[DFT-r2SCAN] Hg3Zr in No. 221, (100) face, terminated by ZrHg over 2 Hg: workfunction = 3.98 eV